DFT results

Q: What does optB88-vdW give for Nb5Mo (Cmmm)?
A: The density of states within about 0.2 eV of the Fermi level is 1.291 states/eV per atom.

Task: estimate the DFT-r2SCAN result for LaLuCu2O5 (Cm) (+1.2% uniaxial strain along [010]).
Answer: density of states within about 0.2 eV of the Fermi level 0.277 states/eV per atom, energy relative to the unstrained cell 0.906 meV/atom and uniaxial stress, positive in tension 2.115 GPa

Q: What does LAK give for W2CoNiAl4 (P4mm)?
A: The density of states within about 0.2 eV of the Fermi level is 0.453 states/eV per atom.

Q: What does DFT (LDA) give for GaAl4N2As3 (R3m)?
A: The density of states within about 0.2 eV of the Fermi level is 0.071 states/eV per atom.

Task: estimate the MS1 result for In3BN2P2 (P3m1) (-3.6% biaxial strain in the (0001) plane).
Answer: density of states within about 0.2 eV of the Fermi level 0.131 states/eV per atom, energy relative to the unstrained cell 28.48 meV/atom and mean in-plane stress, positive in tension -7.249 GPa

Task: estimate the revTPSS result for IrCo (Pm-3m) (on the lattice of IrAl).
Answer: density of states within about 0.2 eV of the Fermi level 1.346 states/eV per atom, mean Fermi velocity 3.498 10⁵ m/s, spin polarisation near the Fermi level -27.08 % and largest spin moment on one atom 2.117 μB

Task: estimate the DFT-r2SCAN result for TaPd6Al (P4/mmm).
Answer: density of states within about 0.2 eV of the Fermi level 0.138 states/eV per atom

Q: What does SG4 give for Ta5W2 (C2/m)?
A: The density of states within about 0.2 eV of the Fermi level is 0.925 states/eV per atom.